GGA-PBEsol predicts that SrZrGa2Pb2 [Amm2] has a density of states within about 0.2 eV of the Fermi level of 0.527 states/eV per atom.
r²SCAN gives tetragonal RuCaO<sub>2</sub>S [P4/mmm, tetragonal] a density of states within about 0.2 eV of the Fermi level of 0.618 states/eV per atom and a spin polarisation near the Fermi level of 31.73 %.
GGA-PBE predicts that In2HfZrSi2 [P-3m1] (on the lattice of Mg2HfZrSi2) has a density of states within about 0.2 eV of the Fermi level of 0.780 states/eV per atom.
GGA-PBEsol predicts that hexagonal tin silicide SnSi<sub>2</sub> [P6/mmm, hexagonal] has a density of states within about 0.2 eV of the Fermi level of 0.549 states/eV per atom, a mean Fermi velocity of 11.00 10⁵ m/s and an energy relative to the P3m1 structure of 201.5 meV/atom.
r²SCAN gives rhombohedral Fe<sub>2</sub>S<sub>3</sub> (iron(III) sulfide) [R-3c, rhombohedral] (under uniaxial strain of +3% in the [0001] direction, other dimensions fixed) (remark: doubtful) a density of states within about 0.2 eV of the Fermi level of 0.313 states/eV per atom.
BLYP gives rhombohedral niobium vanadium carbide Nb<sub>4</sub>VC<sub>5</sub> [R-3m, rhombohedral] a density of states within about 0.2 eV of the Fermi level of 0.437 states/eV per atom.
GGA-PBEsol gives cubic cesium copper fluoride Cs<sub>2</sub>CuF<sub>6</sub> [Fm-3m, cubic] (ε<sub>biax</sub> = -4.5% in the (001) plane, all other strains zero) (remark: doubtful) a density of states within about 0.2 eV of the Fermi level of 0.551 states/eV per atom and an energy relative to the unstrained cell of 13.71 meV/atom.
GGA-PBEsol gives monoclinic intermetallic Al<sub>2</sub>Cu [C2/m, monoclinic] ((001) plane strained biaxially by +1%) a density of states within about 0.2 eV of the Fermi level of 0.276 states/eV per atom.